Computed values

Task: estimate the r²SCAN result for F on O's site in amorphous In-Zn oxide (In:Zn = 1:3) (charge +1, as a fluoride ion, with F bonded to In at 2.16 Å, In at 2.31 Å, Zn at 2.46 Å) (remark: a learned potential made the glass).
Answer: highest harmonic wavenumber of the defect's atoms, with the host held 352 cm-1 and Bader charge of that F -0.81 e